Simulation summary

Within HSE06 hybrid DFT, GeSi3C4 in P-4m2 (+3% uniaxial strain along [001]) is found to have a calculated bandgap of 2.07 eV. Within vdW-DF2, LiAu in P4/nmm (4 + 4 superlattice) is found to have a V/N of 20.7 A^3/atom. Ti$_{3}$VC$_{2}$N$_{2}$ in P4/mmm was studied in MN15-L, where its near-Fermi-level density of states (DOS, window half-width ≈ 0.2 eV) equals 0.375 states/eV per atom. ZnBr$_{3}$ in C2 was studied in PET-OMAD-S (machine-learned potential), where its V/N equals 32.9 A^3/atom. Within r2SCAN meta-GGA, WTiSeTe$_{3}$ in P3m1 is found to have a near-Fermi-level density of states (DOS, window half-width ≈ 0.2 eV) of 0.220 states/eV per atom. C15 Cr$_{2}$Nb in Fd$\bar{3}$m was studied in HSE06 hybrid DFT, where its near-Fermi-level density of states (DOS, window half-width ≈ 0.2 eV) equals 0.551 states/eV per atom. Within HSE06 hybrid DFT, TiAg$_{3}$F$_{7}$ in R3m (uniaxial strain ∥ [11$\bar{2}$0]: +2%, transverse dimensions constant) is found to have a calculated bandgap of 3.39 eV. Ag2Cu in I4/mmm was studied in SevenNet-l3i5 (machine-learned potential), where its V/N equals 16.0 A^3/atom.